DFT results

Calculations on the initial uptake of HfCl4 after the inhibitor isopropanol (100 Pa; a full layer wherever it stays) on bare W(110) surface versus an amorphous Si3N4 surface with 4.3 NH2 per nm² and 4.3 NH per nm² (p_precursor = 10 Pa) with transition-state theory on optB88-vdW//r2SCAN+rVV10 (no better than guessing on published processes) (remark: r2SCAN+rVV10 missed its lab check on sticking probabilities; first steps on ideal surfaces, not a film's selectivity; one patch of a glass that a learned potential made; the slab has a lower form; this approach missed its lab check on selectivity; uptake on Si3N4 is rough; uptake on W(110) is rough) yield a log10 of the uptake rate ratio of W(110) to Si3N4 at 150 °C of -12.2.